r²SCAN+rVV10 run on Mg₂SrO₃ (Immm) finished: bulk modulus = 126 GPa
r2SCAN run on CuNi₂Li₆N₃ (R3̄) finished: bulk modulus = 82 GPa
r²SCAN+U run on V₈Si₃O₁₆ (P4̄m2) finished: bulk modulus = 167 GPa
r2SCAN run on Na₃AgSn₂O₂H₂F₁₀ (P1) finished: bulk modulus = 39 GPa
r2SCAN run on Ru₃TaB (Pm3̄m) finished: bulk modulus = 295 GPa
r²SCAN+U run on MnCa₃AsF₅ (P6₃mc) finished: bulk modulus = 70 GPa
r2SCAN run on Sc2WMn6 (I41/amd) finished: bulk modulus = 75 GPa
r²SCAN+U run on Li2CuO2 (C2/m) finished: bulk modulus = 99 GPa